a 6-layer stack of WSe2 in AbA BcB CaC AbA CaC BcB stacking, sites lettered from the bottom, anions in capitals by HSE06 on r²SCAN+rVV10 geometries (remark: not checked against measurements) -> projected weight of the lowest-energy conduction band state on layer 5 from the bottom 9 %, projected weight of the lowest-energy conduction band state on layer 6 from the bottom 4 %